With r2SCAN, we obtain for an O atom (bonded to 1 In and 2 Zn; to 2 In and 2 Zn without the defect; 1.74 Å from the defect) at an O vacancy (charge +2; the missing O was bonded to 1 In and 3 Zn; nearest metals Zn at 1.7 Å, In at 2.0 Å, Zn at 2.6 Å, Zn at 3.1 Å and Zn at 3.2 Å) in amorphous In-Zn oxide (In:Zn = 1:3) (remark: not checked against measurements; a learned potential made the glass; without the cell's charged background, about 0.2 eV higher per unit of positive charge; with the core hole its sign may differ) an initial-state O 1s binding energy relative to the average for oxygen in the defect-free film of -0.09 eV and an O 1s binding energy shift in the initial-state approximation, relative to the same atom without the defect of -0.03 eV.
With transition-state theory on rev-vdW-DF2//r2SCAN+rVV10, we obtain for the reaction O-H* + AlMe3 → O-AlMe2* + CH4 (AlMe3 = trimethylaluminium) at a full inhibitor layer of bis(dimethylamino)dimethylsilane (bound by SiMe2(NMe2)2 + H* → SiC4H12N* + C2H7N; 1.8 per nm²) on amorphous Al2O3 with 7.2 OH per 100 Å² of surface (1.11 nm² surface unit cell, gas-phase pressure of 10 Pa) (remark: not checked against measurements; one patch of a glass that a learned potential made; the slab has a lower form; with estimated vibrations) an Arrhenius activation energy of the surface reaction starting from the adsorbed state at 250 °C of 1.02 eV, a log10 of the rate constant from the adsorbed state in s⁻¹ at 250 °C of 3.2, a log10 of the reverse rate constant in s⁻¹ at 250 °C of -7.1, a kB T² d ln k_des/dT for the gaseous product at 250 °C of 0.04 eV, a lg(k_des/s⁻¹) for gaseous product desorption, T = 250 °C of 12.7 and a log10 of the reaction probability at 250 °C of -2.7.